Simulation summary

Q: What does rev-vdW-DF2 give for Bi2Se2S [#165]?
A: The net spin moment is 0.00 Bohr magnetons per atom.

Task: estimate the r2SCAN+rVV10 result for the (021) face of Nb3I7 [#64].
Answer: surface energy σ 0.20 J m⁻²

Task: estimate the r2SCAN result for Ni6ZnGa5 [#187].
Answer: shear modulus G 74 GPa and Young modulus 189 GPa

Task: estimate the HSE06 result for La3ScO6 [#148].
Answer: calculated minimum vertical gap between the valence and conduction bands 5.63 eV, calculated band gap including spin-orbit coupling 5.62 eV, ρ_calc 5.64 g/cc and decomposition energy ΔE_d (compound minus competing phases) 32 meV atom⁻¹

Task: estimate the r2SCAN result for Sc2ZrGa [#62].
Answer: ρ_calc 4.66 g/cc, decomposition energy ΔE_d (compound minus competing phases) 95 meV atom⁻¹, E_coh per atom 4.46 eV atom⁻¹ and total density of states (TDOS) at E_F 0.76 per eV per atom

Task: estimate the r2SCAN+rVV10 result for the (210) surface of Ca3SnTe4 [Pm-3m].
Answer: surface energy σ 0.58 J m⁻²

Task: estimate the HSE06+D3 result for orthorhombic silver gallium sulfide.
Answer: net spin moment 0.00 Bohr magnetons per atom

Task: estimate the r2SCAN result for ScNi3B2 [#191].
Answer: V/N 10.3 Å^3/atom

Task: estimate the r2SCAN result for Ba4V2O8Te [#166].
Answer: net spin moment 0.00 Bohr magnetons per atom

Q: What does HSE06 give for SiCl2 (silicon dichloride) [#63]?
A: The calculated energy band gap is 2.84 eV.

Task: estimate the r2SCAN result for ScTi6Ru7 [#148].
Answer: E_f -0.81 eV atom⁻¹

Q: What does HSE06+D3 give for PtSeO3 [#11]?
A: The E_f is -0.52 eV atom⁻¹.

Task: estimate the r2SCAN result for Bi3Ge3O11 [Pn-3].
Answer: ρ_calc 8.85 g/cc, E_coh per atom 4.42 eV atom⁻¹ and total density of states (TDOS) at E_F 0.25 per eV per atom

Q: What does r2SCAN give for Ge2Nb2O7 [#4]?
A: The ρ_calc is 4.88 g/cc, the decomposition energy ΔE_d (compound minus competing phases) is 125 meV atom⁻¹ and the E_coh per atom is 5.89 eV atom⁻¹.

Task: estimate the r2SCAN+rVV10 result for Ba2PdGe2Si [#25].
Answer: V/N 26.4 Å^3/atom

Q: What does r2SCAN give for W3Ga [P4/nmm]?
A: The K_0 is 251 GPa.

Q: What does r2SCAN give for AgTi3S6 [#162]?
A: The calculated energy band gap is 0.00 eV.

Task: estimate the r2SCANh result for Mg3WO6 [#14].
Answer: calculated energy band gap 4.51 eV

Task: estimate the r2SCAN result for KCuHfS3 [#63] (elements: metals).
Answer: lowest antisite pair formation energy 2.21 eV

Task: estimate the r2SCAN result for Sc4CO3 [#139].
Answer: surface energy for the energetically favored orientation and termination 1.25 J m⁻²

Task: estimate the r2SCAN+rVV10 result for ScZrBi [#139].
Answer: E_f -0.60 eV atom⁻¹

Q: What does r2SCAN give for Ni5Ta3O12 [#148]?
A: The shear modulus G is 59 GPa and the Young modulus is 160 GPa.

Task: estimate the r2SCAN result for the (001) face of MnFe6Co4Al [#51].
Answer: surface energy σ 1.39 J m⁻²

Q: What does SCAN give for cubic magnesium germanide?
A: The V/N is 21.3 Å^3/atom.

Task: estimate the r2SCAN result for Mg3In2Si3O12 [#62].
Answer: net spin moment 0.00 Bohr magnetons per atom

Q: What does r2SCAN give for MgCrN2 [#166]?
A: The V/N is 9.2 Å^3/atom.

Task: estimate the r2SCANh result for Mg24PN15 [C2].
Answer: net spin moment 0.00 Bohr magnetons per atom

Task: estimate the r2SCAN result for In5Ga2N7 [#4].
Answer: shear modulus G 69 GPa and Young modulus 180 GPa

Task: estimate the r2SCAN result for Ni4SnSb12 [#204].
Answer: E_f -0.06 eV atom⁻¹

Q: What does r2SCAN+rVV10 give for Ac2MgHfSe6 [#14]?
A: The ρ_calc is 7.05 g/cc, the decomposition energy ΔE_d (compound minus competing phases) is -5 meV atom⁻¹ and the E_coh per atom is 5.22 eV atom⁻¹.

Task: estimate the PBEsol result for Nb12Si11B [Amm2].
Answer: E_f -0.64 eV atom⁻¹

Q: What does r2SCAN+rVV10 give for CrV2Te3 [#63] (remark: the magnetic order is undecided)?
A: The maximum local magnetic moment is 3.58 Bohr magnetons, the volume magnetization μ_0M is 0.00 T and the Fermi-level spin polarization magnitude is 0.00 %.